- diffusion of Re along the Σ3 (112) symmetric tilt grain boundary with a [1-10] tilt axis in bcc W: RPBE (remark: the same calculation in r2SCAN missed its lab check) energy of substitutional Re relative to the lowest-energy Re configuration there 0.00 eV, relative energy of the substitutional Re–vacancy pair on W sites, referenced to the most stable Re state there 2.76 eV